Simulation summary

crystal  space group  system  theory  remark  strain perpendicular to the (010) plane [%]
ZrSnO4  Cmmm  (010) in-plane biaxial strain of -1%  GGA-PBEsol  doubtful  0.342
Sn2AsBr  Pmn2_1  (010) in-plane biaxial strain of +2%  rev-vdW-DF2  -  -1.243
AuZn2Ga2  Ccc2  (010) in-plane biaxial strain of -0.5%  GGA-PBE  doubtful  0.562